Simulation summary

* Pt2Cr3Te4 [P3m1]: DFT (r2SCAN) bulk modulus 37 GPa
* Co₂Te₃ [C2/m]: r2SCAN+rVV10 bulk modulus 67 GPa